Q: What does DD-r2SCAN give for a Sc-for-Sn substitution in rutile SnO2 (space group #136) (net spin 1 μB at charge 0 and 0 μB at charge -1) (remark: from an extrapolated curve; such values missed their lab check)?
A: The Franck–Condon relaxation energy in charge state 0 after a vertical transition from charge state -1 is 1.21 eV and the Huang–Rhys S of the final charge state 0 after a vertical transition at the geometry of charge state -1 is 36.

Q: What does DD-r2SCAN give for a Re-for-In substitution in cubic In2O3 (on the In site with 6 O neighbours at a mean 2.18 Å, net spin 2 μB at charge +2 and 3 μB at charge +1, in a metastable form at charge +2) (remark: such values missed their lab check)?
A: The Franck–Condon relaxation energy in charge state +2 after a vertical transition from charge state +1 is 0.96 eV, the Huang–Rhys S of the final charge state +2 after a vertical transition at the geometry of charge state +1 is 18, the effective phonon energy at charge +2, +2/+1 configuration coordinate is 49 meV, the Franck–Condon relaxation energy in charge state +1 after a vertical transition from charge state +2 is 1.00 eV, the Huang–Rhys S of the final charge state +1 after a vertical transition at the geometry of charge state +2 is 20 and the effective phonon energy at charge +1, +2/+1 configuration coordinate is 47 meV.

Task: estimate the HISS result for a defect pair of a Te-for-As substitution and an As-site vacancy in GaAs (net spin 0 μB at charge +2 and 1 μB at charge +1) (remark: one charge is never the lowest (negative U); such values missed their lab check).
Answer: Franck–Condon relaxation energy in charge state +2 after a vertical transition from charge state +1 0.50 eV, Huang–Rhys S of the final charge state +2 after a vertical transition at the geometry of charge state +1 39, effective phonon energy at charge +2, +2/+1 configuration coordinate 13 meV, Franck–Condon relaxation energy in charge state +1 after a vertical transition from charge state +2 0.48 eV, Huang–Rhys S of the final charge state +1 after a vertical transition at the geometry of charge state +2 36 and effective phonon energy at charge +1, +2/+1 configuration coordinate 13 meV

Task: estimate the DFT-HSE06 result for a Mg-for-B substitution in c-BN (net spin 1 μB at charge 0 and 0 μB at charge -1) (remark: from an extrapolated curve; such values missed their lab check).
Answer: Franck–Condon relaxation energy in charge state 0 after a vertical transition from charge state -1 0.34 eV and Huang–Rhys S of the final charge state 0 after a vertical transition at the geometry of charge state -1 2.9